{"formula": "alpha-quartz SiO2", "case": "C dopant on an O site adjacent to a Zr dopant on a Si site, net charge +2 e", "xc": "DFT-r2SCAN", "q_Bader(O) for one atom 1.8 Å from the defect center [e]": -1.29, "q_Bader(O) for one atom 1.9 Å from the defect center [e]": -1.38, "q_Bader(O) for one atom 2.1 Å from the defect center [e]": -1.37, "q_Bader(Si) for one atom 2.6 Å from the defect center [e]": 3.11, "q_Bader(O) for one atom 2.7 Å from the defect center [e]": -1.61, "mean QTAIM charge q(O) of 4 atoms 3.4 Å from the centre of the defect [e]": -1.60}
{"formula": "alpha-Al2O3", "sg": "R-3c, rhombohedral", "case": "F dopant on an O site adjacent to a Ga dopant on an Al site, net charge +1 e", "xc": "DFT-r2SCAN", "q_Bader(O) for one atom 2.0 Å from the defect center [e]": -1.56, "mean QTAIM charge q(O) of 3 atoms 2.1 Å from the centre of the defect [e]": -1.59, "q_Bader(Al) for one atom 2.2 Å from the defect center [e]": 2.53, "q_Bader(Al) for one atom 2.3 Å from the defect center [e]": 2.52, "q_Bader(O) for one atom 2.8 Å from the defect center [e]": -1.68, "q_Bader(Al) for one atom 2.8 Å from the defect center [e]": 2.53}